Simulation summary

* Ga2SbAs in Cm: r²SCAN+D4 excess enthalpy over a mechanical mixture of P63mc GaAs and P63mc GaSb 35.43 meV atom⁻¹